First-principles data

| Crystal | Symmetry | Case | Functional | Result |
|---|---|---|---|---|
| La4Cu4O4SSe3 | P4mm, #99 | - | hybrid DFT (HSE06) | computed largest eigenvalue gap in the neighborhood of the Fermi level 2.771 eV; computed occupied-unoccupied gap 2.771 eV |
| Mg4IrPdGe2 | P-6m2 | Sn substituting for Ge (next to 3 Ir), 12.5% Sn | r2SCAN+D3(BJ)-ATM | mean density of states in a window of roughly ±0.4 eV centred on EF 0.183 states/eV per atom |